Calculated properties

Task: estimate the DFT (PBEsol) result for Co3NiSi8 (Pm-3m).
Answer: density of states within about 0.4 eV of the Fermi level 0.289 states/eV per atom, shear modulus (Hill average) 78.51 GPa, Young's modulus (Hill average) 207.0 GPa, highest zone-centre vibration of the computed cell 408.8 cm⁻¹, Poisson's ratio (Hill average) 0.318 and longitudinal speed of sound in a polycrystal 7.622 km/s

Task: estimate the revTPSS result for Pt (remark: doubtful).
Answer: density of states within about 0.4 eV of the Fermi level 1.482 states/eV per atom